| formula | case | theory | remark | isotropic hyperfine parameter a for ²⁷Al [MHz] | ²⁷Al dipolar hyperfine coupling b (A∥ = a_iso + 2b) [MHz] |
|---|---|---|---|---|---|
| wurtzite AlN | Al-site Ge paired with a N interstitial, charge +1, spin 1/2, about Cs symmetry, nucleus: Al with 5 N at 1.91 to 2.22 Å, 3.22 Å from the atom with the most spin | DD-PBE0 on HSE06 geometries | the isotropic part lacks core polarization | -5.71 | 0.34 |